* Ga₃NPAs (space group P3m1), neutral Ga vacancy (VGa) (site 4 of 6), 36-atom supercell, elemental reference states: optPBE-vdW (remark: doubtful: it includes the strain energy of another functional's geometry) ΔE_f 2.44 eV
* (11-20)-oriented Cd₃ZnS₄ surface (space group R3m), 10.1 Å thick film: HSE06 calculated minimum direct band gap 2.698 eV
* Y₂GeAs (space group Cmcm): PET-OMAD-S (machine-learned potential) VRH shear modulus G 47.34 GPa, VRH-averaged elastic modulus E 118.5 GPa, Poisson's ratio (Hill) 0.251, polycrystalline longitudinal sound velocity 4.930 km s⁻¹, transverse sound velocity v_t of the polycrystalline aggregate 2.841 km s⁻¹, Debye temperature (elastic) 330.1 K
* PdNi₃GeSi (space group P3m1): AM05 (remark: doubtful: it includes the strain energy of another functional's geometry) E_form -0.46 eV per atom
* Zr₆MoWN₁₂ (space group Cm): PET-OMat-S (machine-learned potential) E_form -1.26 eV per atom
* Li₂SeI₆ (space group R-3), nanosheet, 2 ML: r²SCAN+D3(BJ) E_vac − E_VBM 6.59 eV
* (1 0 0)-oriented HfTa₂N surface (space group P4/nmm), 4.9 Å thick film: PBEsol workfunction 3.62 eV
* Sb₂S₃ (space group P-1), Br-on-S substitution (BrS) (site 1 of 6), 1/24 substitution: rVV10 energy of substitution 0.29 eV
* TiNiSi4 (space group C2/m), neutral Si vacancy (next to 4 Ni and 6 Si), 36-atom cell, from the pure elements: HSE06 (remark: doubtful: it includes the strain energy of another functional's geometry) ΔE_f 0.92 eV
* Cd₄Zn₃SeTe₆ (space group R3m): r2SCAN lattice parameter a 4.453 angstrom, c 76.78 angstrom
* Ti₇Mn₂ (space group C2/m): HSE06 near-Fermi-level density of states (DOS, window half-width ≈ 0.2 eV) 0.638 states/eV per atom
* Sb₄S₃Se₃ (space group Pmc2₁), nanosheet, 1-layer slab: rev-vdW-DF2 hole eff. mass (directional harmonic avg.) 0.340 m_e
* Al4PAs3 (space group P3m1), (11-20) surface, 9.9 Å film: HSE06 calculated minimum direct band gap 2.493 eV
* TaMoSe4 (space group Pmma), sheet, 3 layers: r²SCAN+D3(BJ) mean nearest-neighbour distance 2.550 angstrom, thickness between the outermost atoms 16.19 angstrom, average spacing between adjacent layers 6.428 angstrom
* (1 0 0)-oriented WTiO₄ surface (space group P2₁2₁2), 4.6 Å thick film: SOGGA calculated minimum direct band gap 0.293 eV
* Rh5Al (space group Cmmm): PET-OMat-S (machine-learned potential) E_form -0.32 eV per atom